HfO2 [Pca21], Sc on Hf's site by HSE06 hybrid DFT (remark: the host may rearrange around Sc_Hf(+1); shallow levels aren't counted) => highest stable charge state 1 e